DFT results

1. AcLuO₂Se (space group C2/m): SG4 (remark: doubtful: it includes the strain energy of another functional's geometry) energy of mixing from Ac2O2Se and Lu2O2Se in the P-3m1 structure 58.62 meV/atom